{"formula": "beta1-Cu3Al", "sg": "Fm-3m", "case": "(110) biaxial strain, ε = -0.75%", "xc": "SCAN+rVV10", "cell volume per atom [Å³ per atom]": 11.6}
{"formula": "Mn4CrSi3", "sg": "I4/mcm", "xc": "SevenNet-0 (machine-learned potential)", "elastic tensor component C44 [GPa]": 32.78, "Hill-averaged Poisson ratio": 0.372, "polycrystalline longitudinal sound velocity [km/s]": 5.876, "polycrystalline transverse sound velocity [km/s]": 2.656, "Debye temperature from elastic wave velocities [K]": 391.4}